DFT results

crystal  symmetry  case  functional  remark  result
gas-phase reaction TiI3 → TiI2 + I  -  -  a collision-limit estimate on ωB97M(2)//PBE0-D3(BJ) with Lindemann falloff  not checked against measurements  log10 of an upper bound on the rate constant in s⁻¹ (300 °C, in 100 Pa of N2) -12.5
an O vacancy near the interface of amorphous Al2O3 on amorphous In3GaZn2O8  -  2.6 Å into the amorphous In3GaZn2O8 from interface 1, at a site bonded to 3 In + 1 Zn  TASK  one site in one model; a metastable level in HSE06; the glass itself may hold the carrier; not converged with the cell's size; the same calculation in HSE06 missed its lab check  transition level above valence band of amorphous In3GaZn2O8 (+1/0) 1.27 eV
surface-bound CH on the mixed Ni/Si-terminated (111) plane of NiSi  -  periodic surface cell of 1.16 square nanometres  RPBE//rev-vdW-DF2  not checked against measurements; the surface itself rearranges  mean formation energy per adsorbate (6.9 per nm², against CH4(g) and H2(g)) 1.59 eV; mean formation energy per adsorbate (10.4 per nm², against CH4(g) and H2(g)) 1.71 eV; mean formation energy per adsorbate (11.2 per nm², against CH4(g) and H2(g)) 1.83 eV; mean formation energy per adsorbate (12.1 per nm², against CH4(g) and H2(g)) 1.99 eV
diamond cubic Si  Fd-3m  In on Si's site next to a vacancy of Si, net spin 0 μB at charge +1 and 1 μB at charge 0  HISS  it has rearranged away from the named sites; such values missed their lab check  relaxation energy (charge +1, from the geometry of charge 0) 0.05 eV; Huang Rhys factor (charge +1, from the geometry of charge 0) 2.0; effective phonon energy (charge +1, along the +1/0 configuration coordinate) 24 meV; relaxation energy (charge 0, from the geometry of charge +1) 0.05 eV; Huang Rhys factor (charge 0, from the geometry of charge +1) 1.9; effective phonon energy (charge 0, along the +1/0 configuration coordinate) 24 meV
InGaZnO4 in the amorphous state  -  Zn atom (bonded to 4 O; 2.90 Å from the defect) at interstitial H (charge +1; as a hydroxyl; nearest metals Zn at 2.4 Å, In at 2.7 Å, In at 2.9 Å, Zn at 2.9 Å and In at 2.9 Å)  DFT (r2SCAN)  not checked against measurements; a learned potential made the glass; includes a lasting rearrangement of the glass; without the cell's charged background, about 0.2 eV higher per unit of positive charge; with the core hole its sign may differ  initial-state Zn 1s binding-energy shift (relative to its element's mean in the defect-free film) -0.33 eV; initial-state Zn 1s binding-energy shift (relative to the same atom without the defect) -0.20 eV
α-aluminum(III) oxide  -  Bi on the Al site  DD-RSH-CAM  a charge may not be stable  lowest stable charge -4 e
pristine TiN(100)  -  H2O adsorbed on a full inhibitor layer of 3-hexyne (bound by hexyne → C6H9* + ½ H2; 2.8 per nm²), 1.78 nm² periodic slab model  rev-vdW-DF2//r2SCAN+rVV10  r2SCAN+rVV10 missed its lab check on layers' densities and losses  molecular adsorption energy (negative if bound) -0.99 eV
beta-carborundum  -  Ir on the C site  DFT (r2SCAN)  -  distance from the Ir atom to its nearest neighbour, Si (charge +1) 2.18 Å; displacement of the Ir atom from the lattice site (charge +1) 0.00 Å
the reaction Ru(EtCp)(dmpd)* → Ru(cyclo[C(CHCH3)CHCHCHCH])(dmpd)* + H* on Ru(0001) precovered with 0.6 dmpd per nm²  -  1.59 nm² cell, dmpd: 2,4-dimethylpentadienyl  harmonic transition-state theory on rev-vdW-DF2  this method missed its lab check on clean surfaces' barriers; may be too fast, as any rise to the separated fragments isn't counted  log10 of the forward rate constant in s⁻¹ (200 °C) 10.6; log10 of the forward rate constant in s⁻¹ (300 °C) 11.0; log10 of the forward rate constant in s⁻¹ (400 °C) 11.3
copper (Cu)  Fm-3m  1/2[1-10](111) slip  PBEsol on r2SCAN geometries  not checked against measurements  unstable stacking fault energy (relaxed only along the normal) 584 mJ/m²
SiO2 in the amorphous state  -  reaction Si-O + HF → Si-F + H-O of one molecule with one Si-O bond, a single typical 1.63 Å bond between the attacked Si (bound to 4 O) and the leaving O (bound to 2 Si, bond angle 128°)  r2SCAN+rVV10  this method missed its lab check on reaction energies; a learned potential made the glass  reaction energy (from the free gas and the empty glass, negative if favourable) 0.19 eV
isolated slab with 4 metal-atom layers built from bulk P42/nmc HfO2 in the (001) orientation  -  indexing cell: 3.6 × 3.6 × 5.2 Å, in-plane lattice: relaxed, reference area: as cut, surfaces: bare  r2SCAN+rVV10  not checked against measurements; the film left that phase as it relaxed, and what it became depends on the search  mean cation Bader charge in cation layer 1 (counted from the surface, mean of both faces) 2.60 e; mean cation Bader charge in cation layer 2 (counted from the surface, mean of both faces) 2.64 e
layered hexagonal (held flat) ZnO with uncompensated vacancies on 4.17% of the O sites  -  Zn48O46 supercell, cell shape and volume relaxed to zero stress  r2SCAN+rVV10  -  effective coordination number of Zn 4.2; mean bond length of Zn 2.022 Å; effective coordination number of O 4.4; mean bond length of O 2.020 Å
Co(CO)3(NO) adsorbed at the hydroxylated (001) surface of anatase TiO2, with a terminal OH density of 4.7 nm⁻²  -  associative (non-dissociative) adsorption at 0.78 nm⁻²  r2SCAN+rVV10  the real surface's reconstruction is left out  net Bader charge on the adsorbate 0.00 e; vacuum level shift on adsorption -0.04 eV
lone Mg atom on a substrate-free pristine hexagonal bilayer SiO2 membrane  -  -  RPBE on r2SCAN+rVV10 geometries  the same calculation in r2SCAN+rVV10 missed its lab check  binding energy (at its deepest site, against the free atom, positive if bound) -0.05 eV; energy relative to the free atom (at the transition state for passing through) 1.84 eV
the (11-23) twin boundary in WC-type TaN  -  -  r2SCAN + Landauer transport  this method missed its lab check on pure metals' clean boundaries; sensitive to the cell, as the crystal has few channels  specific resistance of one spin channel alone (spin up) 71.9 fΩ m²; specific resistance of one spin channel alone (spin down) 153 fΩ m²